| Compound | Case | Theory | Remark | Average C-Si distance in the surface bonds [Å] | Average N-Ti distance in the surface bonds [Å] | Mean Bader charge of the largest adsorbed fragment of a molecule [e] | Change in cell dipole moment relative to the uninhibited surface, positive with the positive end outward [e Å] |
|---|---|---|---|---|---|---|---|
| bare TiSi2 (C54) (001) | full inhibitor layer of pyridine (bound by pyridine → C5H4N* + H*), 1.57 nm² cell, 3.8 molecules per nm² | r²SCAN+rVV10 | the slab has a lower form | 1.90 | 2.18 | -0.96 | 1.19 |